Formula	Symmetry	System	Method	Remark	Result
In7P2Sb5	R3m	-	DFT (PBEsol)	-	shear modulus (Hill average) 21.57 GPa; Young's modulus (Hill average) 56.12 GPa; elastic constant C11 78.53 GPa; elastic constant C12 33.67 GPa; elastic constant C13 27.42 GPa; elastic constant C33 89.07 GPa
Cd4SSe2Te	P-4m2	at 6 GPa	DFT (PBEsol)	-	volume 25.9 Å³/atom
HfZrO4	Pmn21	-	r2SCAN meta-GGA	without LO-TO splitting	highest zone-center phonon 703 cm-1
BaPd2Ag4	I4/mmm	-	SOGGA	-	bulk modulus 100 GPa
SrRu2GeAs	I4mm	-	HSE06 hybrid DFT	-	formation energy -0.72 eV/atom
Sr3CaS2O2	Cmmm	-	r2SCAN meta-GGA	-	electron effective mass 0.43 m_e
Ba2MgIn3	Cm	at 2 GPa	MACE-MPA-0 (machine-learned potential)	-	lowest optical phonon at the zone centre (negative if imaginary) 58.07 cm⁻¹
BaYCuS3	Cmcm	+3.38% shear strain between [001] and [010]	r2SCAN meta-GGA	without LO-TO splitting	highest zone-center phonon 317 cm-1
TiPt2S3Se3	P3m1	-1.5% biaxial strain in the (0001) plane	r2SCAN+D3(BJ)	without LO-TO splitting	highest zone-center phonon 354 cm-1
ZnGa2GeN4	Pm	on the lattice of ZnAl2GeN4	DFT (PBEsol)	doubtful	static dielectric constant 10.2
antifluorite Rh2As	-	-	SCAN	-	density of states within about 0.2 eV of the Fermi level 0.334 states/eV per atom; mean Fermi velocity 8.423 10⁵ m/s
Cd2SnGeP4	I-4	-	revTPSS	-	electron effective mass 0.07 m_e